Se on the N site in β-Si₃N₄ (#176) (2c position, (x, y, z) = (1/3, 2/3, 0.25)) was studied in HSE06, where its E(+1/-1) - E_VBM equals 3.76 eV and its E_CBM - E(+1/-1) equals 2.01 eV. N on S's site in BiCuPtS3 (P212121) (site 4a at 0.24 0.13 0.91) was studied in DD-RSH-CAM (remark: further charges may be stable), where its E(+1/-1) - E_VBM equals 0.09 eV and its E_CBM - E(+1/-1) equals 1.25 eV. Within HSE06, Mn on the Y site in Gd2S3-type Y₂O₃ (4c (0.26, 0.25, 0.95)) is found to have an E(+2/+1) - E_VBM of 0.52 eV, an E_CBM - E(+2/+1) of 3.75 eV, an E(+1/0) - E_VBM of 1.36 eV, an E_CBM - E(+1/0) of 2.92 eV, an E(0/-1) - E_VBM of 1.85 eV and an E_CBM - E(0/-1) of 2.43 eV. Al on the Hf site in HfS₂ (#194) was studied in DD-RSH-CAM, where its E(+1/-1) - E_VBM equals 0.61 eV and its E_CBM - E(+1/-1) equals 1.61 eV. A vanadium monovacancy in zircon ScVO₄ was studied in r2SCAN with HSE06 band edges (remark: further charges may be stable), where its E(-1/-2) - E_VBM equals 3.06 eV, its E_CBM - E(-1/-2) equals 1.11 eV, its E(-2/-3) - E_VBM equals 3.10 eV, its E_CBM - E(-2/-3) equals 1.06 eV, its E(-3/-5) - E_VBM equals 3.31 eV and its E_CBM - E(-3/-5) equals 0.85 eV. A pair made of a Hf monovacancy and an O monovacancy in ordered Hf₀.₅Zr₀.₅O₂ (#7) (alloy with ordered site occupancy) was studied in HSE06 (remark: the host may rearrange around v_Hf–v_O(+1); the host may rearrange around v_Hf–v_O(0)), where its E(+1/0) - E_VBM equals 1.45 eV and its E_CBM - E(+1/0) equals 4.14 eV. Within r2SCAN+rVV10 with HSE06 band edges, Nb on the Mo site in MoS₂ (#194) (remark: further charges may be stable; The perfect crystal gains by a distortion that a defect or a carrier set off in another calculation, so it is probably unstable at 0 K, and these numbers are for the undistorted form) is found to have an E(0/-1) - E_VBM of 0.44 eV and an E_CBM - E(0/-1) of 1.30 eV. Interstitial H in AgCu2PSe4 (I-42m) was studied in r2SCAN with HSE06 band edges, where its E(+1/-1) - E_VBM equals 0.64 eV and its E_CBM - E(+1/-1) equals 0.61 eV. The Ca self-interstitial in orthorhombic perovskite KCaF₃ was studied in r2SCAN with HSE06 band edges (remark: further charges may be stable), where its E(+2/+1) - E_VBM equals 7.96 eV, its E_CBM - E(+2/+1) equals 1.01 eV, its E(+1/0) - E_VBM equals 8.02 eV and its E_CBM - E(+1/0) equals 0.94 eV. Mg on the In site in InAl₂Sb₃ (#9) was studied in r2SCAN+rVV10 with HSE06 band edges, where its E(0/-1) - E_VBM equals 0.03 eV and its E_CBM - E(0/-1) equals 1.59 eV. Within r2SCAN with HSE06 band edges, a Zn-on-Al antisite defect in CuZn₂AlSe₄ (#121) is found to have an E(0/-1) - E_VBM of 0.11 eV and an E_CBM - E(0/-1) of 2.13 eV. O on the P site in Ca₅P₈ (#12) (4i site at (0.28, 0, 0.74)) was studied in DD-RSH-CAM, where its E(+1/-1) - E_VBM equals 1.53 eV and its E_CBM - E(+1/-1) equals 0.45 eV. Within r2SCAN with HSE06 band edges, the Al self-interstitial in delafossite AgAlO₂ (#166) (remark: further charges may be stable) is found to have an E(+3/+2) - E_VBM of 0.65 eV, an E_CBM - E(+3/+2) of 2.16 eV, an E(+2/+1) - E_VBM of 1.15 eV and an E_CBM - E(+2/+1) of 1.65 eV. Within HSE06, interstitial Mo in Mg3MoN4 (Pmn21) (remark: further charges may be stable) is found to have an E(+2/+1) - E_VBM of 2.63 eV, an E_CBM - E(+2/+1) of 1.62 eV, an E(+1/0) - E_VBM of 3.37 eV and an E_CBM - E(+1/0) of 0.88 eV. Within r2SCAN with HSE06 band edges, a Mg monovacancy in Mg₂GeO₄ (#227) (remark: further charges may be stable) is found to have an E(-1/-2) - E_VBM of 2.49 eV and an E_CBM - E(-1/-2) of 2.73 eV. The S self-interstitial in DyPSe₃S (#2) was studied in HSE06 (remark: 4f levels left out), where its E(+2/+1) - E_VBM equals 0.13 eV, its E_CBM - E(+2/+1) equals 2.00 eV, its E(+1/0) - E_VBM equals 0.19 eV and its E_CBM - E(+1/0) equals 1.94 eV.